r2SCAN+U+rVV10 gives Cl8 Cu2 Rb1 Zr1 [P-1, no. 2] an E above hull of 48 meV/atom and a density of 3.08 g cm⁻³.